crystal  functional  remark  thermochemical threshold energy at 0 K [eV]
polar dissociation of an isolated GaBr₃(C₂H₄) molecule to GaBr₃⁻ and C₂H₄⁺ by electron impact  PBE0-D3(BJ)//ωB97X-D3(BJ)  not checked against measurements  8.59